First-principles data

BaMnFeAs2 in I-4m2, no. 119, (100) surface, 5.9 Å film
functional: HSE03
WF: 3.33 eV

Ge2PtSe2Te2, Sb_Ge in a sheet, 1 in 10
functional: r²SCAN
remark: doubtful
WF: 4.95 eV

Ba2Bi2S5 in C2/m, (100) surface, 11.8 Å film
functional: PBEsol
theoretical minimum direct band gap: 1.292 eV

CoPt3Ni3, slab model of the (010) surface, about 7 Å thick (on the ordered crystal's own axes), with Pd for the outermost Pt
functional: r²SCAN
magnetic moment per atom: 0.79 μB/atom

In2Al3P3Sb2 in R3m, (11-20) surface, 4.2 Å film
functional: HISS
remark: doubtful: it includes the strain energy of another functional's geometry
surface formation energy: 0.49 J/m^2

MgPt2Ni in I4/mmm, no. 139, (100) surface, 3.9 Å film
functional: r²SCAN
surface formation energy: 1.71 J/m^2

CsRbPtC2 in P3m1, no. 156, (11-20) surface, 5.5 Å film
functional: r²SCAN
surface formation energy: 0.22 J/m^2

WTi2O6, slab model of the (10-10) surface, about 13 Å thick (on the ordered crystal's own axes), with Mo for the outermost Ti
functional: HSE06
density of states within about 0.2 eV of the Fermi energy: 0.115 states/eV per atom
spin polarisation of the electronic states near the Fermi level: 80.36 %
maximum spin magnetic moment on a single atom: 0.968 μ_B

Pd6AuSn in P-6m2, no. 187
functional: PET-MAD-S 1.6 (machine-learned potential)
B0: 157 GPa

Ba4SiCl4 in C2/m, no. 12, K_Ba (next to 4 Cl and 2 Si), 1 in 12
functional: SevenNet-l3i5 (machine-learned potential)
substitutional energy: 1.05 eV

CuHfP2 in P4/nmm, (100) surface, 10.6 Å film
functional: HSE06
density of states within about 0.2 eV of the Fermi energy: 0.289 states/eV per atom

HfAuAg in P4/nmm, neutral Ag vacancy, 24-atom cell, from the pure elements
functional: r²SCAN
formation enthalpy: 0.76 eV

YSc4AlN6 in P3m1, no. 156, Y_Al^{0}, 48-atom cell
functional: r²SCAN
average nearest-neighbor outward relaxation at the defect site: 0.131 angstrom
largest atomic shift in the host crystal: 0.135 angstrom

RbMgCrBr6, slab model of the (11-20) surface, about 10 Å thick, with I for the outermost Br
functional: HSE06
theoretical bandgap energy: 1.80 eV

La6In2O in Fm-3m
functional: LDA
density of states within about 0.4 eV of the Fermi energy: 1.180 states/eV per atom

CsRbSnI6 in F-43m, no. 216, Fe_Sn, 1 in 4
functional: r²SCAN
remark: doubtful: the moment doesn't fit the electron count, so bands are partly filled on this k-mesh
total spin magnetic moment of the cell: 4.749 μ_B
maximum spin magnetic moment on a single atom: 3.684 μ_B

Ba2SrZr2PbO9 in P-3m1, no. 164
functional: LDA
remark: doubtful: it includes the strain energy of another functional's geometry
E_f: -3.12 eV per atom

AuAg12Sn3 in Amm2, no. 38, Sn_Ag^{0} (site 1 of 7), 32-atom cell
functional: HSE06
density of states within about 0.4 eV of the Fermi energy: 0.234 states/eV per atom

BaPdIn in P213, no. 198
functional: HSE06
theoretical bandgap energy: 0.00 eV

Sc2Cu3Ga in R-3m, Si substituting for Ga, 1 in 4
functional: r²SCAN
lattice parameter a: 5.069 angstrom
unit-cell parameter c: 12.22 angstrom
mean dopant–neighbour distance over the 6 closest atoms: 2.476 angstrom
atomic volume change ΔΩ/Ω0: -0.976 %

TiSiO4, (010) film, about 9 Å thick (on the ordered crystal's own axes), with Se for the outermost O
functional: HSE06
remark: doubtful: the run may have ended in a false, metastable or unconverged electronic or spin state
theoretical bandgap energy: 0.00 eV

NbMoSi in P-62m, no. 189, (10-10) surface, 17.9 Å film
functional: LDA
WF: 4.58 eV

Ni5Ga6 in Immm, no. 71, (001) surface, 17.8 Å film
functional: HSE06
remark: doubtful: it includes the strain energy of another functional's geometry
surface formation energy: 1.29 J/m^2

Y2HfZrN4 in P2/m, no. 10, Zr_Hf^{0}, 32-atom cell, from the pure elements
functional: PBEsol
formation enthalpy: 0.00 eV